* ZrMo2N3 (P63/mcm): mBEEF electronic density of states near the Fermi level (within about 0.4 eV) 0.456 states/eV per atom